Computed values

* ZnAlAsTe (R3m): r2SCAN hole effective mass (harmonic mean over directions) 0.252 m_e
* Cd<sub>2</sub>MnI<sub>5</sub>Cl (Cm), +3% [100] uniaxial strain, lateral dimensions fixed: rVV10 calculated E<sub>gap</sub> 1.1 eV
* AuCu5Al2 (I4/mmm): r2SCAN average volume per atom 13 Å³/atom
* ordered Cs<sub>1.5</sub>Rb<sub>0.5</sub>Te (P-4m2), -0.75% biaxial strain parallel to (001): r2SCAN (remark: without LO-TO splitting) highest phonon wavenumber at q = 0 (without LO–TO splitting) 80 cm-1
* ordered YTe<sub>0.5</sub>Se<sub>0.5</sub> (R3m): r²SCAN+SOC (remark: doubtful) mean Fermi velocity ⟨v<sub>F</sub>⟩ 2.926 10⁵ m/s
* fluorite-type CoSi2 (Fm-3m), -3% uniaxial strain along [111]: LDA calculated E<sub>gap</sub> 0.0 eV
* TaCu (P-6m2): r²SCAN+D3(BJ)-ATM average volume per atom 15 Å³/atom
* LiRuBr<sub>6</sub> (R-3): SevenNet-l3i5 (machine-learned potential) (remark: not the ground state) C<sub>44</sub> 4.28 GPa, ν<sub>H</sub> 0.332, isotropic aggregate V<sub>P</sub> 2.012 km/s, isotropic aggregate V<sub>S</sub> 1.010 km/s, Debye characteristic temperature from elastic data 110.5 K
* Cs<sub>2</sub>K<sub>2</sub>ZnBi<sub>2</sub> (R-3m): SOGGA B<sub>0</sub> 11 GPa
* CaF2-type FeSi<sub>2</sub>: MACE-MPA-0 (machine-learned potential) softest optical mode frequency at q = 0 (negative if unstable) 264.4 cm-1
* CsInRuH<sub>6</sub> (P312): DD-PBE0 calculated minimum vertical band gap 4.000 eV
* Cu<sub>2</sub>ZnGa<sub>2</sub>Se<sub>5</sub> (Cm): MACE-MPA-0 (machine-learned potential) (remark: without LO-TO splitting) highest phonon wavenumber at q = 0 (without LO–TO splitting) 245 cm-1
* WNi<sub>3</sub> (P6<sub>3</sub>/mmc): HSE06 calculated E<sub>gap</sub> 0.0 eV
* Mg<sub>2</sub>Lu<sub>3</sub>In (P-3m1): LDA density of electronic states g(E) within roughly 0.4 eV on either side of the Fermi level 0.791 states/eV per atom
* AuSnSb (P3m1), under an applied pressure of 6 GPa: PBEsol (remark: without LO-TO splitting) highest phonon wavenumber at q = 0 (without LO–TO splitting) 142 cm-1
* NaMgBN<sub>2</sub> (I-4m2): r2SCAN ε<sub>s</sub> 6